DFT results

1. ErHfZnSi2 (C2/m): DFT-r2SCAN ΔHf -0.71 eV/atom
2. BaLaNbO5 (P21/c): DFT-r2SCAN magnetization M 0.00 μ_B/atom